{"formula": "P63mc AlN(11-20) on Pna21 ZnGeN2(010)", "xc": "r²SCAN+rVV10 with HSE06 band edges", "valence offset (film less substrate) [eV]": -0.832, "conduction offset (film less substrate) [eV]": 1.55}